Formula  Symmetry  System  Method  Remark  Result
Ga6Ni4Y  P-6m2, #187  neutral Ni vacancy (8-fold site), 33-atom host supercell  MS-PBEl  -  density of states within about 0.4 eV of the Fermi energy 0.383 states/eV per atom
GaHRbSb  P3m1, #156  -  N12  -  electron band mass 0.05 m₀
Cl2K  C2/m, #12  -  r2SCAN  -  volume per atom 32.0 Å^3/atom
V2W3N5  P-6m2  Nb substituting for V, 1 in 8  PBEsol  doubtful: the cell may not be fully relaxed  substitution energy 0.33 eV
As2MgPd7Sb2  C2/m, #12  P incorporated on the As sublattice, sublattice concentration 1/8  PBEsol  -  density of states within about 0.4 eV of the Fermi energy 0.442 states/eV per atom
Cl6Cs2MnTl  Fm-3m, #225  (110) face, slab thickness = 11.2 Å  PBEsol  -  net magnetization 0.40 μ_B/atom
Zr2Rh2InGa  Amm2  -  AM05  -  density of states within about 0.4 eV of the Fermi energy 0.741 states/eV per atom
CuIn3Sc12  P4/mmm, #123  Pb incorporated on the In sublattice (site 1 of 2), sublattice concentration 1/6  r2SCAN  -  density of states within about 0.4 eV of the Fermi energy 0.915 states/eV per atom; net spin magnetization integrated over the cell 12.47 μ_B; largest local spin magnetic moment μ_spin 0.646 μ_B
FeGaIrTi  F-43m, #216  Pt incorporated on the Ir sublattice, sublattice concentration 1/8  PET-OMat-S (machine-learned potential)  -  substitution energy 0.04 eV
Ag3Cu2  R-3m, #166  -  r²SCAN+rVV10+SOC  -  density of states within about 0.4 eV of the Fermi energy 0.274 states/eV per atom
Ca2MgAu3Al4  C222  Ga substituting for Al (site 1 of 3), 1 in 12  r2SCAN  -  density of states within about 0.4 eV of the Fermi energy 0.461 states/eV per atom
orthorhombic CoGeMn  -  (010) face, slab thickness = 7.4 Å  r2SCAN  -  density of states within about 0.2 eV of the Fermi energy 0.529 states/eV per atom; electron spin polarization in an energy window around E_F -7.89 %; largest local spin magnetic moment μ_spin 3.895 μ_B